## monoclinic Y$_2$C$_3$N$_6$ (space group C2/m), +2.4% biaxial strain parallel to (001)
DFT-PBEsol results
calculated band gap: 2.44 eV

## CsNa2SbSe4 (space group I-42m), +1.6% uniaxial strain along [100], other dimensions held
PBEsol+D3(BJ) results
calculated band gap: 1.65 eV